rev-vdW-DF2 run on H/Si(110) (H-capped everywhere but the reacting site), band of the symmetric B-H stretch of BH2 bonded to Si (one mode per cell) at the reacting site after the step BH3(g) → BH2* + H* (at two bonded surface atoms (bare Si and bare Si)), 1.3 nm² surface cell (remark: the product may have lower forms) finished: ν̃_harm = 2506 cm⁻¹
rev-vdW-DF2 run on a-SiO2 (4.1 OH/nm²), band of the rock of CH3 bonded to C (mixed with the rock of CH3 bonded to N; rock of CH2 bonded to C and N; the highest in wavenumber of 4 such; one mode per cell) at the reacting site after the step O-H* + Hf(NEtMe)4 → O-Hf(NEtMe)3* + HNEtMe, 1.5 nm² surface cell (remark: such values missed their lab check in r2SCAN+rVV10; one small patch, and a learned potential made the glass; the product may have lower forms) finished: ν̃_harm = 1194 cm⁻¹
r²SCAN run on monoclinic HfO2, Ta at the Hf position adjacent to C at the O position (Ta_Hf–C_O), charge +3, at a 3-fold site of O, C1 symmetry, local vibrational mode: the only one, mainly a stretch of Ta-C (remark: its lab check passed, but had no case like this; the structure may be metastable in r2SCAN) finished: ν_harm = 918 cm⁻¹, ω_harm (¹²C → ¹³C at the defect's C) = 887 cm⁻¹
PBEsol at r2SCAN's lattice run on InGaZnO4 (space group P2/m, No. 10), O self-interstitial adjacent to Si at the Ga position (O_i–Si_Ga), Ga and Zn ordered in rows, charge +1, C1 but nearly Cs symmetry, local vibrational mode: the 3rd highest of 4 (remark: its lab check passed, but had no case like this) finished: ν_harm = 766 cm⁻¹
HSE06 at r2SCAN's lattice run on 4H-SiC (space group P63mc), O on C's site next to interstitial H, 4H polytype, charge -1, C1 symmetry, local vibrational mode: the highest of 4 finished: ν_harm = 1877 cm⁻¹
ωB97X-D3(BJ) run on gaseous H2CS, name: thioformaldehyde finished: ω_1 (harmonic, 6 modes in ascending order) = 1013 cm⁻¹, ω_2 (harmonic, 6 modes in ascending order) = 1054 cm⁻¹, ω_3 (harmonic, 6 modes in ascending order) = 1140 cm⁻¹, ω_4 (harmonic, 6 modes in ascending order) = 1511 cm⁻¹, ω_5 (harmonic, 6 modes in ascending order) = 3104 cm⁻¹, ω_6 (harmonic, 6 modes in ascending order) = 3189 cm⁻¹
rev-vdW-DF2 run on β-Si3N4(0001) with no adsorbed species, band of the C-H stretch of CH3 bonded to C (mixed with the C-H stretch of CH2 bonded to C and N; the 2nd highest in wavenumber of 3 such; one mode per cell) at the reacting site after the step Hf(NEtMe)4 → Hf(NEtMe)3* + NEtMe*, 1.5 nm² surface cell (remark: such values missed their lab check in r2SCAN+rVV10; the product may have lower forms) finished: ν̃_harm = 2943 cm⁻¹
rev-vdW-DF2 run on fluorinated α-Al2O3(0001), with 15.3 bridging F per nm², band of the antisymmetric Al-F stretch of F bonded to two Al (mixed with the skeletal bend at Al bonded to three F and three O; the higher in wavenumber of 2 such; one mode per cell), 1.4 nm² cell (remark: such values missed their lab check in r2SCAN+rVV10) finished: ν̃_harm = 565 cm⁻¹
GGA-PBEsol run on Ge, O interstitial adjacent to a substitutional S atom (O_i–S_Ge), at the measured lattice, charge 0, C1 symmetry, local vibrational mode: the 2nd highest of 4 finished: harmonic wavenumber for a supercell of 64 lattice sites with single-k-point sampling = 437 cm⁻¹
ωB97X-D3(BJ) run on gaseous MoO2, name: molybdenum dioxide finished: ω_1 (harmonic, 3 modes in ascending order) = 290 cm⁻¹, ω_2 (harmonic, 3 modes in ascending order) = 990 cm⁻¹, ω_3 (harmonic, 3 modes in ascending order) = 1055 cm⁻¹
r²SCAN run on monoclinic Ga2O3, N interstitial (N_i), charge +2, C1 symmetry, local vibrational mode: the highest of 2, mainly a stretch of O-N (remark: its lab check passed, but had no case like this) finished: ν_harm = 1281 cm⁻¹, harmonic frequency ω with nitrogen-15 substituted for the defect's nitrogen-14 atom = 1256 cm⁻¹, ¹⁸O-labelled mode wavenumber in the harmonic approximation (label replacing one ¹⁶O at 1.30 Å from the N of the defect) = 1255 cm⁻¹
ωB97X-D3(BJ) run on gaseous PF2Br⁺, doublet, cation of: bromodifluorophosphine finished: ω_1 (harmonic, 6 modes in ascending order) = 218 cm⁻¹, ω_2 (harmonic, 6 modes in ascending order) = 268 cm⁻¹, ω_3 (harmonic, 6 modes in ascending order) = 386 cm⁻¹, ω_4 (harmonic, 6 modes in ascending order) = 494 cm⁻¹, ω_5 (harmonic, 6 modes in ascending order) = 985 cm⁻¹, ω_6 (harmonic, 6 modes in ascending order) = 1051 cm⁻¹
RPBE at r2SCAN's lattice run on hafnon (HfSiO4), H interstitial adjacent to Y at the Hf position (H_i–Y_Hf), charge 0, C1 symmetry, local vibrational mode: the 3rd highest of 4, in a phonon gap (remark: its lab check passed, but had no case like this) finished: ν_harm = 839 cm⁻¹
ωB97X-D3(BJ) run on gaseous IrS3, name: iridium trisulfide finished: ω_1 (harmonic, 6 modes in ascending order) = 103 cm⁻¹, ω_2 (harmonic, 6 modes in ascending order) = 145 cm⁻¹, ω_3 (harmonic, 6 modes in ascending order) = 171 cm⁻¹, ω_4 (harmonic, 6 modes in ascending order) = 493 cm⁻¹, ω_5 (harmonic, 6 modes in ascending order) = 534 cm⁻¹, ω_6 (harmonic, 6 modes in ascending order) = 538 cm⁻¹
PBEsol at r2SCAN's lattice run on wurtzite GaN (space group P63mc), interstitial N, charge +1, Cs symmetry, local vibrational mode: the highest of 2, mainly a stretch of N-N finished: ν_harm = 1494 cm⁻¹